{"formula": "MgAs2", "sg": "I4122, tetragonal", "case": "at 1 GPa", "xc": "DFT (r2SCAN)", "calculated smallest direct gap [eV]": 1.190}
{"formula": "AcKSe2", "sg": "R-3m, rhombohedral", "xc": "PET-OMat-S (machine-learned potential)", "volume [Å³/atom]": 35}
{"formula": "SnGe5Se5Te", "sg": "P3m1, trigonal", "case": "at 0.5 GPa", "xc": "hybrid DFT (HSE06)", "lowest optical phonon at the zone centre (negative if imaginary) [cm⁻¹]": 33.61}
{"formula": "CsLuCdBr6", "sg": "P312, trigonal", "xc": "DFT (PBEsol)", "remark": "doubtful", "hole mass (harmonic mean over directions) [m_e]": 3.010}
{"formula": "Cd2Zn5STe6", "sg": "R3m, rhombohedral", "xc": "PET-OMat-S (machine-learned potential)", "elastic constant C44 [GPa]": 15.87, "Poisson's ratio (Hill average)": 0.310, "longitudinal speed of sound in a polycrystal [km/s]": 3.447, "transverse speed of sound in a polycrystal [km/s]": 1.809, "elastic Debye temperature [K]": 193.8}
{"formula": "InAlS3", "sg": "R3m, rhombohedral", "case": "+0.75% biaxial strain in the (0001) plane", "xc": "DFT-LDA", "energy relative to the unstrained cell [meV/atom]": 0.903, "mean in-plane stress, positive in tension [GPa]": 0.967}
{"formula": "GaAlS3", "sg": "R32, rhombohedral", "xc": "DFT (r2SCAN)", "bulk modulus [GPa]": 103}
{"formula": "Ba2CuZn", "sg": "R3m, rhombohedral", "xc": "DFT-LDA", "remark": "without LO-TO splitting", "highest zone-center phonon [cm-1]": 186}